Calculated properties

W(110) + ½ ML O (3-fold, 2×1) vs. amorphous HfO2, 6.7 OH/nm², initial uptake of MoO2Cl2 with no inhibitor, partial pressure of the precursor: 10 Pa by transition-state theory on rev-vdW-DF2//r²SCAN+rVV10 (no better than guessing on published processes) (remark: this method missed its lab check on sticking probabilities; first steps on ideal surfaces, not a film's selectivity; one patch of a glass that a learned potential made; this approach missed its lab check on selectivity) → log10 of the uptake rate on O-covered W over that on HfO2 (250 °C) 0.0, log10 of the uptake rate on O-covered W over that on HfO2 (400 °C) -0.7